Computed values

Formula & Case & Functional & Remark & Dissociation energy (T = 0 K) [eV] \\
\hline
gas-phase dissociation SnMe3(SiCl3)⁺ → SnMe2(SiCl3) + CH3⁺ & - & ωB97M-V//ωB97X-D3(BJ) & not checked against measurements & 4.05 \\
the gas-phase dissociation CHF=CF⁺ → C2F2⁺ + H & parent molecule: 1,2-difluorovinyl radical & ωB97M-V//ωB97X-D3(BJ) & not checked against measurements; a ground state's spin is unsure & 3.92 \\
gas-phase dissociation BMe2⁻ → BMe + CH3⁻ & - & ωB97M-V//ωB97X-D3(BJ) & not checked against measurements & 3.12 \\
dissociation of gaseous Ga(OH)$_{2}$⁻ into Ga(OH) and OH⁻ & - & ωB97M-V//ωB97X-D3(BJ) & not checked against measurements & 2.44 \\